the second transition state of W-O bond breaking during aqueous etching of WO3 with HF (modeled by the WO2(OH)-OWO2OH cluster) (2 further explicit waters, etchant at 1 mol/L, a path on which the metal first binds the new group; at this point: 2 H transfers) was studied in ωB97M-V/SMD//B3LYP-D4, where its bond order (Wiberg) of the W–O linkage to the departing fragment equals 0.22, its partial charge on the central W from IAO population analysis equals 2.10 e and its IAO atomic charge on the departing O atom equals -0.83 e.

Within RPBE//rev-vdW-DF2, the dissociation of adsorbed N2H4 into adsorbed NH2NH and H on Ir(211) at an EtCp precoverage of 1.6 nm⁻² (in-plane cell area 1.82 nm²) (remark: the clean surface's cell may differ in width) is found to have a TS energy shift, covered minus clean surface, gas-referenced of 0.42 eV.

Within r2SCAN+rVV10, wz-ZnO with a cation-site Cd concentration of 25% ((0001) film under -2% biaxial strain, one quasirandom Zn36Cd12O48 supercell, lowest of the unconstrained polarization-reversal paths found, 48 f.u. reversed) is found to have a cell volume per cation at the saddle point of 25.38 Å3, an axial ratio c/a at the transition state of 1.703 and a theoretical band gap (at the transition state) of 0.71 eV.

Within HISS, O-site N (N(O)) in bixbyite yttria (total spin moment of 1 μB in the 0 charge state and 0 μB in the -1 charge state) (remark: the host also self-traps holes; such barriers missed their lab check, and real ones can be far lower) is found to have an E_b,p (classical, CC diagram, q = -1 before capture) of 0.99 eV and a Marcus barrier for hole capture in charge state -1 of 0.90 eV.